Computed values

r²SCAN run on Th_Ir substitutional defect at the Σ5(210)[001] STGB in fcc Ir, one Th atom per 0.17 nm² of boundary, pulled along its normal at 0 K with the lateral lattice held, 30-site bicrystal 3.9 Å across at its narrowest with boundaries 13 Å apart, strain counted from the clean bicrystal's length, tension positive finished: σ_nn(ε = 21%) = 22.7 GPa
RPBE run on Se substituting for Cu at the Σ5 (210)[001] symmetric tilt grain boundary in fcc Cu, one Se atom per 0.14 nm² of boundary, pulled along its normal at 0 K with the lateral lattice held, 30-site bicrystal 3.6 Å across at its narrowest with boundaries 12 Å apart, strain counted from the clean bicrystal's length, tension positive (remark: a rearranged structure's, as it has already given way in part) finished: σ_nn(ε = 15%) = 4.9 GPa, σ_nn(ε = 16.5%) = 5.9 GPa, σ_nn(ε = 17.25%) = 6.2 GPa